With r2SCAN, we obtain for tetragonal SrHfPb2O6 (#99) (remark: doubtful) a hole effective mass mh* harmonically averaged over directions of 1.426 m0.
With PBEsol, we obtain for CaV2O4 (Pnma) a total magnetic moment per atom of 0.57 μB per atom.